Computed values

When tetragonal InS (indium monosulfide) (I4/mcm) (uniaxial [110] strain of +2.25%) is calculated with r2SCAN, the calculated band-gap energy is 0.46 eV. Measurements on unstrained InS (orthorhombic, Pnnm) find a band gap of 2.07 eV (4.2 K).